DFT results

* surface reaction CH3C(O)CC(CH2)O_ads → CH3C(O)CC(CH)O_ads + H_ads on single-crystal Mo(110): r2SCAN+rVV10//rev-vdW-DF2 (remark: the same calculation in rev-vdW-DF2 missed its lab check) activation barrier from the adsorbed reactant 0.84 eV
* reaction Si(CH3)(OC(CF3)(CHC(CF3)(O)))* → hfac* + SiCH3* on Ru(0001), hfac: hexafluoroacetylacetonate: RPBE//rev-vdW-DF2 activation barrier from the adsorbed reactant 0.24 eV
* CHCHC(ads) → CHC(ads) + CH(ads) on Rh(211): optB88-vdW//rev-vdW-DF2 (remark: the same calculation in rev-vdW-DF2 missed its lab check) activation barrier from the adsorbed reactant 1.28 eV
* surface step IrO(acac)* → IrO* + acac* on the Ir(211) surface, acac: acetylacetonate: r2SCAN+rVV10//rev-vdW-DF2 (remark: the same calculation in rev-vdW-DF2 missed its lab check; the barrier may be too low, as DFT didn't follow the whole path) activation barrier from the adsorbed reactant 0.57 eV